Calculated properties

With transition-state theory on rev-vdW-DF2//r2SCAN+rVV10, we obtain for the reaction Ru(tmm)(CO)3 → Ru(tmm)(CO)2* + CO* (Ru(tmm)(CO)3 = tricarbonyl(trimethylenemethane)ruthenium) at a full inhibitor layer of benzenethiol (bound by PhSH → C6H5S* + ½ H2; 5.4 per nm²), less one molecule per cell, on bare copper(111) (1.48 nm² slab cell, gas phase at 10 Pa) (remark: not checked against measurements; a higher saddle may lie on the way; a lower path may exist; the inhibitors move aside, over an unknown barrier; with estimated vibrations) a log10 of the rate constant of the reaction from the adsorbed state in s⁻¹ (250 °C) of -25.5.

Calculations on the reaction MoO2Cl2 → MoO2Cl* + Cl* at a full inhibitor layer of acetylacetone (enol) (bound by Hacac + OH* → C5H7O2* + H2O; 3.3 per nm²), less one molecule per cell, on amorphous HfO2 with 6.7 OH per nm² (1.19 nm² cell, gas at 10 Pa) with transition-state theory on rev-vdW-DF2//r2SCAN+rVV10 (remark: not checked against measurements; from a constrained structure, not a true saddle; one patch of a glass that a learned potential made; the inhibitors move aside, over an unknown barrier; the top may be a constrained point on the way into the layer; the top of the way in, as none of the reaction's own was located; with estimated vibrations) yield a log10 of the rate constant of the reaction from the adsorbed state in s⁻¹ (400 °C) of 5.7.

With transition-state theory on r2SCAN+rVV10, we obtain for the reaction C5H15N2Si* → CH3* + C4H12N2Si* at a full inhibitor layer of tris(dimethylamino)(methyl)silane (bound by SiMe(NMe2)3 → SiC5H15N2* + C2H6N*; 1.3 per nm²) on bare tungsten(110) (1.48 nm² periodic slab model) (remark: this method missed its lab check on layers' densities and losses; a higher saddle may lie on the way; with estimated vibrations) a Arrhenius activation energy of the forward reaction (250 °C) of 1.18 eV, a log10 of the prefactor of the forward reaction in s⁻¹ (250 °C) of 12.9, a log10 of the rate constant of the forward reaction in s⁻¹ (250 °C) of 1.6 and a log10 of the forward rate per site in s⁻¹, ignoring the reverse reaction (250 °C) of 1.6.

With transition-state theory on r2SCAN+rVV10, we obtain for the reaction Mo(CO)6 → Mo(CO)5* + CO* at a full inhibitor layer of 1,3-dimethylimidazol-2-ylidene (bound by IMe → C5H7N2* + ½ H2; 3.4 per nm²) on pristine TiN(100) (1.78 nm² slab cell, gas phase at 10 Pa) (remark: not checked against measurements; a product has no bond to the surface, and might desorb; an unconfirmed saddle; its electronic state is in doubt; the adsorbed precursor is ionized, so this holds only at about one per cell; the product can fall back, so it assumes a further step that takes 1 s; with estimated vibrations) a log10 of the net rate per site in s⁻¹, ignoring competing reactions (150 °C) of -6.4, a log10 of the net rate per site in s⁻¹, ignoring competing reactions (250 °C) of -8.2 and a log10 of the net rate per site in s⁻¹, ignoring competing reactions (350 °C) of -9.4.

Calculations on the reaction [C8H17O3P]H* + MoO2Cl2 → [C8H17O3P]MoO2Cl* + HCl at a full inhibitor layer of octylphosphonic acid (bound by OctPO3H2 + OH* → PC8H18O3* + H2O; 4.1 per nm²) on a-SiO₂ (4.1 OH/nm²) (1.45 nm² periodic slab model) with ωB97M-V//r2SCAN+rVV10 (remark: not checked against measurements; a chelated product may be lower; one patch of a glass that a learned potential made; the slab has a lower form) yield a reaction energy (from the separated reactants to the adsorbed products) of 0.00 eV.

With transition-state theory on optB88-vdW//r2SCAN+rVV10, we obtain for the reaction Co(CO)3(NO) → Co(CO)2(NO)* + CO* on bare ruthenium(0001) (1.01 nm² slab cell, gas phase at 10 Pa) (remark: r2SCAN+rVV10 missed its lab check on sticking probabilities; the product can fall back, so it assumes a further step that takes 1 s; the saddle may be that of another motion) a log10 of the net rate per site in s⁻¹, ignoring competing reactions (150 °C) of 3.3, a log10 of the net rate per site in s⁻¹, ignoring competing reactions (250 °C) of 3.0, a log10 of the net rate per site in s⁻¹, ignoring competing reactions (350 °C) of 2.7 and a log10 of the net rate per site in s⁻¹, ignoring competing reactions (450 °C) of 2.5.